DFT results

CaY2ZrS6 in No. 12 was studied in r2SCAN, where its ε_elec from r2SCAN equals 5.51.
NaInGeSe4 in No. 62 was studied in HSE06, where its calculated smallest direct band-gap energy E_g,dir equals 2.30 eV and its calculated SOC-corrected band gap equals 2.26 eV.